DFT results

Q: What does r2SCAN give for monoclinic Y2RhSi2 (space group #12)?
A: The largest atomic magnetic moment is 0.17 μB, the magnetisation μ0M is 0.07 T, the abs((N_↑ − N_↓)/(N_↑ + N_↓)) at EF is 28 % and the E(lowest non-FM order) − E(FM) is 12 meV per magnetic atom.

Task: estimate the r2SCAN+U result for cubic Cs2PbMnCl6 (space group #225).
Answer: largest atomic magnetic moment 4.48 μB, magnetisation μ0M 0.00 T and E(lowest non-FM order) − E(FM) -3.5 meV per magnetic atom